Calculated properties

compound, system, theory, remark, ΔE_ads (negative means binding) [eV]
"WF6 adsorbed on GaN(0001), with H on three in four of the top Ga atoms", "coverage 0.95 per nm², intact", HSE06-D3//r2SCAN+rVV10, not checked against measurements; the slab has an unscreened polarization field; a bond of the surface opens, -0.93